Computed values

compound  space group  theory  result
Ca2Ag3Zn4  Fmmm  r²SCAN  avg. Bader charge (Ca) 1.37 e; avg. Bader charge (Ag) -0.51 e; avg. Bader charge (Zn) -0.31 e
C26H24Cl2CoN8O10S2  P-1  r2SCAN+rVV10  avg. Bader charge (Cl) 3.29 e
Y2ScZrAs4  P2/m  r²SCAN  avg. Bader charge (Y) 1.77 e; avg. Bader charge (Sc) 1.67 e; avg. Bader charge (Zr) 1.79 e; avg. Bader charge (As) -1.75 e
YSeS  Immm  r²SCAN  avg. Bader charge (Y) 2.00 e; avg. Bader charge (Se) -0.68 e; avg. Bader charge (S) -1.32 e
LaY2Pd  Pnma  r²SCAN  avg. Bader charge (La) 0.79 e; avg. Bader charge (Y) 0.85 e; avg. Bader charge (Pd) -2.49 e
TiAuZn6  P4/mmm  r²SCAN  avg. Bader charge (Ti) 1.17 e; avg. Bader charge (Au) -0.93 e; avg. Bader charge (Zn) -0.04 e
Sr4Ti3MoO12  C2/m  r2SCAN+U  avg. Bader charge (Sr) 1.63 e; avg. Bader charge (Ti) 2.37 e; avg. Bader charge (Mo) 2.38 e; avg. Bader charge (O) -1.34 e
(NH4)2VO(P2O7)  P4bm  r2SCAN+U+rVV10  avg. Bader charge (N) -1.18 e; avg. Bader charge (H) 0.51 e; avg. Bader charge (V) 2.16 e; avg. Bader charge (P) 3.88 e; avg. Bader charge (O) -1.45 e